First-principles data

When monoclinic C₁₃H₁₀N₄O₅ [C2] (at a pressure of 2 GPa) is calculated with HISS, the calculated smallest direct gap is 3.129 eV.
We ran WC on tetragonal Ag₂TcFCl₅ [I4mm] (in the unit cell of K₂TcFCl₅) and found that its calculated band-gap energy is 0.0 eV.
When hexagonal Xe (xenon) [P6₃/mmc] (-3.6% biaxial strain parallel to (0001)) is calculated with rVV10, the energy relative to the unstrained structure is 8.075 meV per atom and the average in-plane stress (tensile positive) is -0.707 GPa.
When NbRu2Fe [P4/mmm] is calculated with PBEsol, the bulk modulus B is 244 GPa.
We ran MS1 on AuSbO2 [R-3m] and found that its atomic volume is 17 Å3/atom.
We ran r²SCAN+D3(BJ)-ATM on triclinic C₄H₅N₃O₂ [P1] (at a pressure of 6 GPa) and found that its direction-averaged hole mass m_h (harmonic mean) is 1.436 m_0.
When monoclinic ordered In₀.₇₅Al₀.₂₅P₀.₇₅As₀.₂₅ [Cm] ((010) biaxial strain, ε_∥ = +2.4%, ε_⊥ = 0) is calculated with r²SCAN, the direction-averaged hole mass m_h (harmonic mean) is 0.184 m_0, the energy relative to the unstrained structure is 14.42 meV per atom and the average in-plane stress (tensile positive) is 3.668 GPa.
We ran HSE06 on orthorhombic Mg₂LiCd₃Cu₂ [C222] (remark: doubtful: it includes the strain energy of another functional's geometry) and found that its ΔH_f is -0.1 eV atom⁻¹.